6-atom Bi cluster on hydroxylated monoclinic HfO$_2$(-111), with 2.3 terminal OH and 2.3 bridging OH per nm², most stable horizontal arrangement by r2SCAN+rVV10 → closest Bi···Bi contact within the cluster 2.90 Å, d$_{min}$ to surface O 2.36 Å, sum of the Bader charges of the cluster atoms 0.33 e, m$_s$ of the cluster (Hirshfeld, net) 0.0 Bohr magnetons, cluster–support adhesion energy, E$_{adh}$ (gas-phase cluster fixed in the adsorbed geometry as reference, positive for binding) 2.38 eV
Bi_6 on unpassivated Ge(100) p(2×2) (buckled-dimer reconstruction), most stable horizontal arrangement by r2SCAN+rVV10 → closest Bi···Bi contact within the cluster 3.01 Å, d$_{min}$ to surface Ge 2.73 Å, sum of the Bader charges of the cluster atoms 0.44 e, m$_s$ of the cluster (Hirshfeld, net) 0.0 Bohr magnetons, cluster–support adhesion energy, E$_{adh}$ (gas-phase cluster fixed in the adsorbed geometry as reference, positive for binding) 9.87 eV
Bi_6 on clean β-Mo$_2$N(001), most stable horizontal arrangement by DFT-PBEsol → closest Bi···Bi contact within the cluster 2.98 Å, d$_{min}$ to surface Mo 2.91 Å, sum of the Bader charges of the cluster atoms -0.70 e, m$_s$ of the cluster (Hirshfeld, net) 0.0 Bohr magnetons, cluster–support adhesion energy, E$_{adh}$ (gas-phase cluster fixed in the adsorbed geometry as reference, positive for binding) 17.83 eV